Computed values

Compound & Space group & System & Theory & Remark & Ω_rel at q = 0 [Å3] & dE_f/dε for biaxial strain in the (001) plane, tension positive, q = 0 [meV/%] & Strain derivative of the defect formation energy for uniaxial stress along [100] (tensile strain positive), charge state 0, minimum over defect orientations [meV/%] & Highest slope of formation energy vs. tensile strain among defect orientations, uniaxial stress along [100], charge 0 [meV/%] \\
\hline
4H-carborundum & P6₃mc & B_C-B_C complex, in its lowest form at each charge & HSE06 & not checked against measurements & 8.5 & -110 & -131 & 132 \\